the aqueous equilibrium [Zr(OH)4(H2O)2] + C5H2F6O2 ⇌ [Zr(C5HF6O2)(OH)3(H2O)] + 2 H2O, ligand, in any protonation state: hexafluoroacetylacetonate | PBE0-D3(BJ)/SMD//B3LYP-D4 with 12 explicit outer waters (remark: not checked against measurements, and ωB97M-V/SMD's mean absolute error on binding constants is 2.5 log units) | log10 of the equilibrium constant at 25 °C 11.0
reactant complex of the gas-phase ligand exchange Ni(acac)2 + SiH3N(CH3)2 → Ni(N(CH3)2)(acac) + SiH3OC(CH3)(CHC(CH3)(O)), triplet; acac: acetylacetonate | ωB97X-D3(BJ) (remark: a ground state's spin is unsure) | entropy at 298 K and 1 bar relative to the separated reactants -199.5 J/(mol K)
O vacancy near the o-HfO2(100)/a-Al2O3 interface, 2.8 Å into the orthorhombic HfO2 from interface 2, at a site bonded to 4 Hf | hybrid DFT (HSE06) (remark: one site in one model; a metastable level; a nearby site is lower; a lower state of another sort isn't counted; this method missed its lab check) | transition level above valence band of orthorhombic HfO2 (+2/+1) 3.79 eV | transition level below conduction band of orthorhombic HfO2 (+2/+1) 2.24 eV | transition level above valence band of amorphous Al2O3 (+2/+1) 3.26 eV | transition level below conduction band of amorphous Al2O3 (+2/+1) 2.17 eV
fluorinated monoclinic HfO2(-111), with 18.3 F per nm², C atom (bonded to 3 H and C) of intact adsorbed AlMe2(OiPr), coverage 0.76 per nm² | r²SCAN+rVV10 (remark: the surface is metastable, as it has a lower form; a bond of the surface opens) | bond length C-H 1.09 Å | bond length C-C 1.51 Å | height above the adsorbate-free surface's top heavy atom 3.9 Å
β-gallia, Al–Be complex (Al(Ga)–Be(Ga)), charge +1, spin 1, on the Ga site with 4 O at a mean 1.84 Å and the Ga site with 6 O at a mean 2.00 Å, about C1 symmetry, nucleus: Ga with 6 O at 1.91 to 2.18 Å, 2.18 Å from the atom with the most spin | hybrid DFT (HSE06) (remark: the isotropic part lacks core polarization) | principal ⁶⁹Ga hyperfine value (smallest in size) -19.4 MHz | principal ⁶⁹Ga hyperfine value (middle in size) -19.6 MHz | principal ⁶⁹Ga hyperfine value (largest in size) -19.8 MHz
CO adsorbed on Si-terminated NiSi2(111) with 15.6 × 10¹⁴ atoms/cm² of predeposited Si, 1.15 nm² cell | RPBE//rev-vdW-DF2 (remark: the same calculation in rev-vdW-DF2 missed its lab check on clean surfaces) | adsorption energy (negative if bound) 0.10 eV
gaseous ZnMe(dmae), name: (2-dimethylaminoethoxo)(methyl)zinc | binary-encounter-Bethe (BEB) theory on G0W0 levels//ωB97X-D3(BJ) (remark: this method missed its lab check) | peak total electron-impact ionization cross section 21.1 Å²
anatase titania (space group I41/amd, No. 141), Cr replacing Ti (Cr(Ti)), net spin 1 μB at charge +3 and 2 μB at charge +2 | DFT (r2SCAN) (remark: the same atoms are lower as another defect; the spin is unsure; a lower electronic state was found; such energies were too low in their lab check) | vertical emission energy if radiative (electron capture at charge +3) 1.09 eV
amorphous gallium zinc oxide (1:2 Ga:Zn) with one O replaced by F, mean over sites, Fermi level at the conduction band minimum, against ½F2 and ½O2 | hybrid DFT (HSE06) (remark: a learned potential made the glass; not checked against measurements; some of its traps are shallow in r2SCAN, and may ionise in a larger cell) | formation energy (charge -1) 0.25 eV
zinc-blende Si0.5Ge0.5, Ga–Ga complex (Ga(Si)–Ga(Si)), an ordered alloy, charge -1, spin 1/2, about C2v symmetry, nucleus: Si with 4 Ge at 2.37 to 2.41 Å, 2.37 Å from the atom with the most spin, mean of 2 alike | hybrid DFT (HSE06) (remark: the cell is far too small for this state; the isotropic part lacks core polarization) | isotropic ²⁹Si hyperfine coupling a 6.21 MHz | axial ²⁹Si hyperfine coupling b (A∥ = a + 2b) -1.05 MHz
Co (cobalt metal) (space group P63/mmc, No. 194), (0001) cleavage with Au replacing Co atoms at the fracture plane, 4.78 Au per nm² or 1 per 4 primitive cells of the plane, neutral cell, cut between atomic planes 1.98 Å apart | DFT (PBEsol) (remark: not checked against measurements) | relaxed work of separation (both faces together) 4.09 J/m²
wet-etch step in which OH⁻(aq) cleaves the Si-Si bond of Si(OH)3-Si(OH)3 (cluster model of Si), 3 further explicit waters, etchant at 1 mol/L, associative path | ωB97M-V/C-PCM//B3LYP-D4 (remark: this method missed its lab check; B3LYP-D4 and ωB97M-V disagree, so the saddle may be misplaced) | Gibbs energy barrier at 25 °C (largest rise from the reactants or any minimum reached first) 45.4 kJ/mol | log10 of the Eyring rate per bond in s⁻¹ (25 °C, 1 mol/L of etchant) 4.8